Computed values

TiF$_{2}$ adsorbed on Si-terminated TiSi$_{2}$(111) (Strukturbericht C54) by RPBE//rev-vdW-DF2 (remark: the same calculation in rev-vdW-DF2 missed its lab check) => formation energy with Ti(s), HF(g) and H$_{2}$(g) as reference states -3.24 eV